Computed values

## trigonal Sn5S9Se [P3m1], In dopant on a Sn site (site 5 of 5), 1 of 15 replaced
DFT-LDA results
remark: doubtful: it includes the strain energy of another functional's geometry
substitutional energy: 0.61 eV

## Ba2SrTeO6 [R-3], Na substituting for Ba, 1 in 8
HSE06 hybrid DFT results
remark: doubtful: it includes the strain energy of another functional's geometry
substitutional energy: 5.75 eV

## cubic Ti3Zn3N [Fd-3m], S dopant on a N site, 1 of 4 replaced
MS-B86bl results
remark: doubtful: it includes the strain energy of another functional's geometry
substitutional energy: 0.98 eV

## monoclinic In7NP6 [Cm], Si dopant on an In site (site 3 of 7), 1 of 21 replaced
SG4 results
remark: doubtful: it includes the strain energy of another functional's geometry
substitutional energy: 0.28 eV

## monoclinic Hf3VZn8 [Cm], Al dopant on a Zn site (site 2 of 4), 1 of 24 replaced
SevenNet-0 (machine-learned potential) results
substitutional energy: -0.45 eV

## monoclinic GaNbO4 [C2/m], Se dopant on an O site (site 1 of 4), 1 of 24 replaced
DFT (PBEsol) results
substitutional energy: 4.96 eV

## orthorhombic Mg2SiO4 [Cmc21], W dopant on a Si site, 1 of 10 replaced
r²SCAN+D3(BJ) results
remark: doubtful: the run may have ended in a false, metastable or unconverged electronic or spin state
substitutional energy: 3.93 eV

## Ti3Pt [Pm-3n], Zn substituting for Ti, 1 in 24
DFT (PBEsol) results
substitutional energy: 0.48 eV

## Re2S3Te [P-1], I substituting for S (site 2 of 3), 1 in 18
r²SCAN+rVV10 results
remark: doubtful: it includes the strain energy of another functional's geometry
substitutional energy: 2.36 eV

## cubic MgPtAgGa [F-43m], Cd dopant on a Mg site, 1 of 8 replaced
DFT (PBEsol) results
substitutional energy: 0.99 eV

## triclinic Pb7SnSe3Te5 [P1], In dopant on a Pb site (site 2 of 7), 1 of 14 replaced
r2SCAN meta-GGA results
substitutional energy: 0.59 eV

## orthorhombic NaHgPO4 [Cmcm], S dopant on an O site (site 2 of 2), 1 of 16 replaced
SevenNet-l3i5 (machine-learned potential) results
substitutional energy: 2.54 eV

## cubic Laves phase TiCo2, La dopant on a Ti site, 1 of 8 replaced
HSE06 hybrid DFT results
remark: doubtful: it includes the strain energy of another functional's geometry
substitutional energy: 1.36 eV

## orthorhombic Ti5Si2Bi [Fmmm], As dopant on a Si site, 1 of 8 replaced
HSE06 hybrid DFT results
substitutional energy: -0.57 eV

## orthorhombic Li2AuSn2 [Fddd], Pt dopant on an Au site, 1 of 6 replaced
r²SCAN+SOC results
remark: doubtful: it includes the strain energy of another functional's geometry
substitutional energy: -0.39 eV

## δ-Al3Ni2, Pt dopant on an Al site (6-fold site), 1 of 18 replaced
BEEF-vdW results
substitutional energy: 1.16 eV

## orthorhombic B4PAs2Sb [Pmm2], S dopant on a P site, 1 of 8 replaced
HSE06 hybrid DFT results
substitutional energy: 2.29 eV

## L12 Pd3Sn [Pm-3m], Mn substituting for Sn, 1 in 8
HSE06 hybrid DFT results
remark: doubtful: it includes the strain energy of another functional's geometry
substitutional energy: 0.57 eV

## monoclinic Ge4SeTe3 [Cm], P dopant on a Se site, 1 of 4 replaced
r2SCAN meta-GGA results
substitutional energy: 0.96 eV

## trigonal InSiTe3 [P-31m], Cd dopant on an In site, 1 of 6 replaced
PET-MAD-S 1.6+D3(BJ) (machine-learned potential) results
substitutional energy: 0.30 eV

## Cr [Pm-3n], Na substituting for Cr (12-fold site), 1 in 32
r²SCAN+SOC results
remark: doubtful: it includes the strain energy of another functional's geometry
substitutional energy: 5.33 eV

## In3S4 [I41/amd], Fe substituting for In (4-fold site), 1 in 12
DFT-LDA results
remark: doubtful: it includes the strain energy of another functional's geometry
substitutional energy: 0.23 eV

## rhombohedral KRuO3 [R-3m], Ir dopant on a Ru site, 1 of 8 replaced
AM05 results
remark: doubtful: it includes the strain energy of another functional's geometry
substitutional energy: 1.49 eV

## monoclinic La3Co2Ge4 [C2/m], As dopant on a Ge site (3-fold site), 1 of 12 replaced
DFT-LDA results
remark: doubtful: it includes the strain energy of another functional's geometry
substitutional energy: -0.75 eV